## Ga6Al2NP7 (Pm, No. 6), neutral vacancy on the gallium sublattice (VGa) (site 4 of 6), calculated in a cell of 32 atoms
DFT (r2SCAN) results
largest shift of a host atom: 0.377 Å

## CaPt2B2C (I4/mmm, No. 139), neutral interstitial platinum (Pt_i), calculated in a cell of 30 atoms
DFT (r2SCAN) results
largest shift of a host atom: 0.601 Å

## V-Pd compound V2Pd (Fd-3m, No. 227), neutral nitrogen interstitial (N_i), calculated in a cell of 24 atoms
DFT (r2SCAN) results
largest shift of a host atom: 0.734 Å

## CuPbAsO4 (P-1, No. 2), neutral interstitial oxygen (O_i), calculated in a cell of 28 atoms
DFT (r2SCAN) results
largest shift of a host atom: 0.719 Å

## YAlGe2O7 (C2), neutral O interstitial, 33-atom cell
hybrid DFT (HSE06) results
largest shift of a host atom: 0.998 Å

## calcium lanthanum silicide CaLa2Si2 (P4/mbm, No. 127), neutral boron interstitial (B_i), calculated in a cell of 30 atoms
DFT (r2SCAN) results
largest shift of a host atom: 0.355 Å

## RbMg4Sb3 (P4/mmm), neutral Rb interstitial, 32-atom cell
DFT (r2SCAN) results
largest shift of a host atom: 1.467 Å

## titanium copper antimonide TiCuSb (I4/mmm, No. 139), neutral interstitial copper (Cu_i), calculated in a cell of 30 atoms
DFT (r2SCAN) results
largest shift of a host atom: 1.140 Å